According to r2SCAN meta-GGA, Sc3Al2B2 (Cmmm) has a bulk modulus K of 110 GPa.
According to r2SCAN meta-GGA, cubic Ti4Zn2O (No. 227) has a mean interband contribution to Im ε between 800 and 2500 nm of 35.0, a ⟨σ_abs⟩/V over the 700–1350 nm band for a small sphere in H₂O of 4.7 μm² per μm³ and a ⟨σ_abs⟩/V over the 400–700 nm band for a small sphere in H₂O of 13.2 μm² per μm³.
According to r2SCAN meta-GGA, hexagonal elpasolite Cs2NaGaF6 has a density ρ of 4.65 g/cm3, an energy relative to competing phases of -33 meV/atom and an E_coh of 4.13 eV atom⁻¹.
According to the Bethe-Salpeter equation (on r2SCAN's bands), orthorhombic NaCdCl3 (No. 62) has a lowest singlet exciton binding energy from the Bethe–Salpeter equation of 0.802 eV, a ΔEST of 148.3 meV, a first bright exciton's oscillator strength in its most strongly absorbed polarisation of 1.0 per nm³, a total oscillator strength of the lowest bright exciton of 0.34 per nm³, an E(first non-dark singlet) − E(S1) of 51 meV and an energy offset ΔE of the lowest optically bright exciton from the lowest singlet state of 51 meV.
According to r2SCAN meta-GGA, the monoclinic Ho6BeS5 (131) surface (No. 12) has an E_vac − EF of 2.78 eV.
At the r2SCAN+rVV10 level, LiCaAs (Pnma) shows a density ρ of 3.34 g/cm3, an energy relative to competing phases of -86 meV/atom and an E_coh of 3.54 eV atom⁻¹.
According to r2SCAN+U, trigonal HfVBr6 (No. 162) has an E_f of -1.44 eV atom⁻¹.
According to r2SCAN meta-GGA, orthorhombic CsNdZnTe3 (No. 63) has a lattice thermal conductivity along the a axis at 300 K from the Boltzmann transport equation with r2SCAN of 1.24 W/(m·K), a b-axis lattice thermal conductivity at 300 K from the Boltzmann transport equation with r2SCAN of 0.31 W/(m·K), a c-axis lattice thermal conductivity at 300 K from the Boltzmann transport equation with r2SCAN of 0.69 W/(m·K), a thermal-conductivity-weighted median phonon mean free path at 300 K from r2SCAN BTE calculations of 10.2 nm, an average LTC at 300 K excluding isotope scattering, from r2SCAN Boltzmann transport calculations of 0.75 W/(m·K) and a four-phonon (4ph) share of scattering among the phonons responsible for heat transport at 300 K from the Peierls–Boltzmann equation in r2SCAN of 14.9 %.